{"compound": "the gas-phase protolysis Rh(CH2CHCH2)3 + CH3C(O)OH → Rh(CH2CHCH2)2(CH3C(O)O) + CH3CHCH2", "method": "PW6B95-D3(BJ)//ωB97X-D3(BJ)", "remark": "the same calculation in ωB97M-V missed its lab check on activation energies; part of the path wasn't followed, so the barrier may be higher", "298 K activation enthalpy for the singlet channel measured from the separated-reactant asymptote [kJ mol⁻¹]": 55.9}
{"compound": "protonolysis reaction RuCl4(g) + HCOOH(g) → Ru(HCOO)Cl3(g) + HCl(g)", "method": "ωB97M-V//ωB97X-D3(BJ)", "remark": "this method missed its lab check on activation energies; a ground state's spin is unsure", "298 K activation enthalpy for the singlet channel measured from the separated-reactant asymptote [kJ mol⁻¹]": 37.7}
{"compound": "the gas-phase insertion RhH(CO)4 + SiCl2 → Rh(SiHCl2)(CO)4", "method": "ωB97M-V//ωB97X-D3(BJ)", "remark": "this method missed its lab check on activation energies", "298 K activation enthalpy for the singlet channel measured from the separated-reactant asymptote [kJ mol⁻¹]": 68.4}
{"compound": "protonolysis reaction MoF5(g) + N2H4(g) → Mo(NH2NH)F4(g) + HF(g)", "method": "r2SCAN-D4//ωB97X-D3(BJ)", "remark": "the same calculation in ωB97M-V missed its lab check on activation energies; the saddle lies below the separated products", "enthalpy of the doublet transition state relative to the separated reactants at 298 K [kJ mol⁻¹]": -59.3}
{"compound": "gas-phase ligand exchange Ti(N(CH3)2)2Cl2 + Si2H6 → TiH(N(CH3)2)2Cl + SiH3SiH2Cl", "method": "PW6B95-D3(BJ)//ωB97X-D3(BJ)", "remark": "not checked against measurements; the saddle lies below the separated products", "298 K activation enthalpy for the singlet channel measured from the separated-reactant asymptote [kJ mol⁻¹]": 106.5}
{"compound": "gas-phase protolysis Pt(CH3)2(cod) + H2O2 → Pt(CH3)(OOH)(cod) + CH4", "system": "cod: 1,5-cyclooctadiene", "method": "ωB97M-V//ωB97X-D3(BJ)", "remark": "this method missed its lab check on activation energies", "298 K activation enthalpy for the singlet channel measured from the separated-reactant asymptote [kJ mol⁻¹]": 106.6}
{"compound": "the gas-phase ligand exchange WO(C2H5)F3 + Zn(C2H5)2 → WO(C2H5)2F2 + Zn(C2H5)F", "method": "PW6B95-D3(BJ)//ωB97X-D3(BJ)", "remark": "not checked against measurements; the saddle lies below the separated products", "298 K activation enthalpy for the singlet channel measured from the separated-reactant asymptote [kJ mol⁻¹]": -9.6}
{"compound": "vapor-phase ligand metathesis of Al(CH3)2Cl with SiF4 giving Al(CH3)ClF and SiF3CH3", "method": "ωB97M-V//ωB97X-D3(BJ)", "remark": "not checked against measurements", "298 K activation enthalpy for the singlet channel measured from the separated-reactant asymptote [kJ mol⁻¹]": 35.8}
{"compound": "the gas-phase protolysis Sc(Me-amd)Cp2 + HCl → Sc(Me-amd)CpCl + CpH", "system": "Me-amd: N,N'-dimethylacetamidinate", "method": "ωB97M-V//ωB97X-D3(BJ)", "remark": "this method missed its lab check on activation energies; a lower saddle may exist", "298 K activation enthalpy for the singlet channel measured from the separated-reactant asymptote [kJ mol⁻¹]": 39.2}
{"compound": "protolytic ligand substitution of ZrCl4(g) with CH3C(O)OH(g) that produces Zr(CH3C(O)O)Cl3(g) and releases HCl(g)", "method": "ωB97M-V//ωB97X-D3(BJ)", "remark": "this method missed its lab check on activation energies", "298 K activation enthalpy for the singlet channel measured from the separated-reactant asymptote [kJ mol⁻¹]": -3.5}
{"compound": "gas-phase proton-transfer ligand exchange between CrO2Cl2 and CH3CH(CH3)OH forming CrO2(CH3CH(CH3)O)Cl + HCl", "method": "PW6B95-D3(BJ)//ωB97X-D3(BJ)", "remark": "the same calculation in ωB97M-V missed its lab check on activation energies", "298 K activation enthalpy for the singlet channel measured from the separated-reactant asymptote [kJ mol⁻¹]": 50.4}
{"compound": "gas-phase protonolysis MoOF4 + CH3CH(CH3)OH → MoO(CH3CH(CH3)O)F3 + HF", "method": "ωB97M-V//ωB97X-D3(BJ)", "remark": "this method missed its lab check on activation energies", "298 K activation enthalpy for the singlet channel measured from the separated-reactant asymptote [kJ mol⁻¹]": -1.1}